Q: What does harmonic transition-state theory on rev-vdW-DF2 give for CH3OH* → CH3O* + H* on Mo(110) precovered with 2.7 CH2CHCH2/nm² (surface cell area 1.12 nm²) (remark: this method missed its lab check on clean surfaces' barriers; any barrier to entering the layer is left out)?
A: The base-10 logarithm of the reaction probability per incident gas molecule at 300 °C, if not blocked by the layer is 0.0.

Q: What does harmonic transition-state theory on rev-vdW-DF2 give for the dissociation of adsorbed Si2H6 to adsorbed SiH3SiH2 and H on Ru(0001) with 1.9 preadsorbed acetylacetonate ligands per nm² (1.59 nm² cell, acac: acetylacetonate) (remark: this method missed its lab check on clean surfaces' barriers)?
A: The base-10 logarithm of the reaction probability per incident gas molecule at 300 °C, if not blocked by the layer is 0.0.